First-principles data

- FeO12V4 (P1): hybrid DFT (HSE06) sizes of the largest moments within atomic spheres (Fe) 4.01 μB, sizes of the largest moments within atomic spheres (O) 0.66 μB, sizes of the largest moments within atomic spheres (V) 0.15 μB
- Cr2P2O7 (C2/m): hybrid DFT (HSE06) sizes of the largest moments within atomic spheres (Cr) 3.13 μB
- CoO24P6V3 (P1): hybrid DFT (HSE06) sizes of the largest moments within atomic spheres (Co) 3.18 μB, sizes of the largest moments within atomic spheres (O) 0.10 μB
- NaMgMnBr5 (C2/c): hybrid DFT (HSE06) sizes of the largest moments within atomic spheres (Mn) 4.42 μB
- Ag3Cl2F6Zr (C2/m): hybrid DFT (HSE06) sizes of the largest moments within atomic spheres (Ag) 0.37 μB, sizes of the largest moments within atomic spheres (Cl) 0.13 μB
- FeGe2LaO7 (P2_1/c): hybrid DFT (HSE06) sizes of the largest moments within atomic spheres (Fe) 3.94 μB, sizes of the largest moments within atomic spheres (O) 0.13 μB
- NiO4Se (Pmn2_1): hybrid DFT (HSE06) sizes of the largest moments within atomic spheres (Ni) 1.74 μB
- AgBr6IrTl (P312): hybrid DFT (HSE06) sizes of the largest moments within atomic spheres (Ir) 0.17 μB, sizes of the largest moments within atomic spheres (Ag) 0.12 μB, sizes of the largest moments within atomic spheres (Tl) 0.10 μB